Computed values

## the reactant complex of the gas-phase reaction HfCp2Cl2 + Si(NH2)4 → Hf(NH2)Cp2Cl + SiCl(NH2)3, singlet; second reactant: a molecular model of an amino group; surface modeled: silicon nitride
ωB97X-D3(BJ) results
entropy difference ΔS vs. free reactants (298 K, 1 bar): -183.3 J/(mol K)
overall charge on the first reactant's atoms by Hirshfeld (stockholder) partitioning: -0.12 e

## clean Ta(110), band of the C-C stretch of CH bonded to two C and Ru (mixed with the bend of CH bonded to two C and Ru; the higher in wavenumber of 2 such; 2 modes per cell) at the reacting site after the step RuCp2 → Ru(C5H5)* + C5H5*, cell covering 1.2 square nanometres
r2SCAN+rVV10 results
remark: such values missed their lab check in r2SCAN+rVV10; the product may have lower forms
ω$_{harm}$ (lowest mode of the band): 1363 1/cm
highest harmonic normal-mode frequency within the band: 1367 1/cm

## the reaction C2H2* → 2 CH* on Al-terminated D023-ZrAl3(110)
RPBE//rev-vdW-DF2 results
remark: not checked against measurements
reaction energy with each species adsorbed separately: 0.18 eV

## diamond cubic Si (Fd-3m), Au on Si's site next to Sb on Si's site, charge 0, spin 1, about C3v symmetry, nucleus: Si with 3 Si at 2.31 to 2.35 Å and 1 Au at 2.39 Å, 2.39 Å from the atom with the most spin, mean of 3 alike
r2SCAN on HSE06 geometries results
remark: the ground state is unsure; the isotropic part lacks core polarization
A$_{iso}$(²⁹Si): -48.8 MHz
b(²⁹Si) (A∥ = a + 2b): -14.4 MHz

## CHCHCHCCCH(ads) → CHCHCHCC(ads) + CH(ads) on hexagonal MoSi$_{2}$(10$\bar{1}$1) (Si termination)
optB88-vdW//rev-vdW-DF2 results
remark: not checked against measurements
reaction energy with each species adsorbed separately: -0.17 eV

## hydroxyl-covered monoclinic HfO$_{2}$($\bar{1}$11) with OH densities of 2.3 nm⁻² (terminal) and 2.3 nm⁻² (bridging), Ga atom (in C4H10Ga; bonded to 2 C, and to 2 O of the surface) of the adsorbed product of the step O-H* + GaEt3 → O-GaEt2* + C2H6, adsorbed at an areal density of 0.76/nm²
r2SCAN ΔSCF on r2SCAN+rVV10 geometries results
remark: its lab check passed, but had no case like this; its calibration, in a metal, may not carry over; the product may have lower forms
Ga 2p3/2 core ionization energy (relative to the vacuum level of the surface with no adsorbate, calibrated using one experimental peak): 1121.77 eV

## clean AlN(10$\bar{1}$0) surface, ordered monolayer of the phosphonic acid C12H24F3O3P (R-PO(OH)2 → RPO3H* + H*, R = 12,12,12-trifluorododecyl, H* on a surface anion)
BEEF-vdW on rev-vdW-DF2 geometries results
remark: not checked against measurements; a small difference, which magnifies errors; at one density or more, protons moved, so the layer isn't quite the equation's product; at one density or more, the molecules pull a cation off the surface, and may etch it
differential reaction energy per molecule from 3.24 to 4.32 molecules/nm² (negative = favorable): -2.8 eV

## C diffusion in the fcc Ir matrix, away from grain boundaries
RPBE results
remark: the same calculation in r2SCAN missed its lab check
energy penalty for substitutional occupancy by C relative to its most stable state there: 0.58 eV
interstitial C energy relative to the most stable C site there: 0.00 eV

## gallium zinc oxide (amorphous, 5 Ga per 1 Zn), H atom (neighbours Ga at 1.55 Å (which has 3 O), Ga at 2.17 Å (3 O); nearest O at 2.43 and 2.49 Å; H at 2.13 Å) at an O vacancy holding two H (charge 0; as two H on metals; the missing O was bonded to 3 Ga; nearest metals Ga at 1.7 Å, Ga at 1.9 Å, Ga at 2.3 Å, Ga at 3.3 Å and Ga at 3.4 Å)
LAK on r2SCAN geometries results
remark: such values missed their lab check, which had only other elements; a learned potential made the glass
²H quadrupole coupling constant C_Q: 0.083 MHz
EFG asymmetry parameter η: 0.18

## TaN (No. 189), bound Br–vacancy pair, with the vacancy on the N site,, 5 Ta and 6 N around the bromine atom
r2SCAN results
remark: not checked against measurements; the small cell strains the interstitial, raising its energy
binding energy of interstitial bromine to the vacancy excluding ZPE (positive for attraction): 3.59 eV
interstitial Br–vacancy binding energy including zero-point energy (positive = attractive): 3.59 eV

## alpha-Al$_{2}$O$_{3}$ (No. 167), $\mathrm{Ag_{Al}}$, charge 0, spin 1, about C3 symmetry, nucleus: O with 3 Al at 1.82 to 1.95 Å and 1 Ag at 2.04 Å, 2.04 Å from the atom with the most spin, mean of 3 alike
r2SCAN on HSE06 geometries results
remark: in a test radical the isotropic part was over 25% off the all-electron value
¹⁷O A$_{iso}$: -32.4 MHz
¹⁷O anisotropic hfi parameter (A∥ − a)/2: -16.1 MHz

## bare Pt(111), surface Pt atom (bonded to 9 Pt, and to C and Co of the adsorbate; 0.3 Å above the adsorbate-free surface's top heavy atom) beside the adsorbed product of the step CoCp(CO)2 → Co(C5H5)(CO)* + CO*, coverage 0.94 per nm²
r2SCAN ΔSCF on r2SCAN+rVV10 geometries results
remark: its lab check passed, but had no case like this; not fully relaxed in its magnetic state; the product may have lower forms
BE(Pt 4f7/2) relative to the Fermi edge with single-line experimental calibration: 71.62 eV
Pt 4f7/2 relative binding energy (substrate line set to zero): 0.56 eV
Pt 4f7/2 initial-state shift vs. the substrate line: 0.11 eV
final-state relaxation term in BE(Pt 4f7/2) − BE(substrate Pt 4f7/2): 0.45 eV